Calculated properties

Within LAK on r2SCAN geometries, a Zn atom (bonded to 4 O; 2.89 Å from the defect) at an O vacancy (charge +2; the missing O was bonded to 1 In, 1 Ga and 1 Zn; nearest metals In at 2.8 Å, Zn at 2.9 Å, Ga at 3.1 Å, In at 3.3 Å and Ga at 3.5 Å) in amorphous InGaZnO_x (In/Ga/Zn molar ratio 2/3/1) (remark: such values missed their lab check; a learned potential made the glass; includes a lasting rearrangement of the glass) is found to have a ⁶⁷Zn quadrupolar coupling constant C_Q of 32.9 MHz. Within harmonic transition-state theory on rev-vdW-DF2, the reaction cyclo[CH(O)CHCHCHCH]* → cyclo[CCHCH(O)CHCH]* + H* on Ir(211) (remark: this method missed its lab check on barriers) is found to have a decadic logarithm of the forward rate coefficient in s⁻¹ at 200 °C of 4.4, a decadic logarithm of the forward rate coefficient in s⁻¹ at 300 °C of 5.9, a decadic logarithm of the forward rate coefficient in s⁻¹ at 400 °C of 7.0 and a log10 of the reverse reaction rate per site in s⁻¹ at unit coverages and 300 °C of 8.0.